Task: estimate the PBE0-D3(BJ) result for the gas-phase reaction TaCpCl4 → TaCpCl3 + Cl.
Answer: Ta-Cl distance to the leaving ligand in the reactant 2.348 Å, total Wiberg-Mayer bond order to the leaving ligand 0.89, relaxed force constant of the bond that breaks 176 N/m, Bader charge on the leaving ligand in the reactant -0.58 e and electronic dissociation energy to unrelaxed fragments 431 kJ/mol

Task: estimate the PBE0-D3(BJ) result for the gas-phase reaction TaCl4(NEtMe) → TaCl3(NEtMe) + Cl.
Answer: Ta-Cl distance to the leaving ligand in the reactant 2.338 Å, total Wiberg-Mayer bond order to the leaving ligand 0.88, relaxed force constant of the bond that breaks 189 N/m, Bader charge on the leaving ligand in the reactant -0.59 e and electronic dissociation energy to unrelaxed fragments 469 kJ/mol